DFT results

compound  symmetry  case  functional  formation enthalpy [eV/atom]  measured
Ag1 Hg1 In1 Se3  C2221  -  r²SCAN+rVV10  -0.41  -
Mg7 O8 V1  Fm-3m  -  r²SCAN+U  -2.92  -
Al1 Ga1 Mg1 O4  P4122  -  r2SCAN meta-GGA  -2.84  -
tetragonal CrB  -  -  r2SCAN meta-GGA  -0.42  CrB (orthorhombic, Cmcm): formation enthalpy -78.9 kJ/mol (298 K)
As2 S4 Si1  C2  -  r²SCAN+rVV10  -0.36  -
Nb2 Si1 Te4  P21/c  non-spin-polarized  r²SCAN+rVV10  -0.56  -
Bi1 Sb3 Te6  R-3m  -  optB86b-vdW  -0.14  -
Ba1 Cs1 Sb1  Pnma  -  r2SCAN meta-GGA  -1.01  -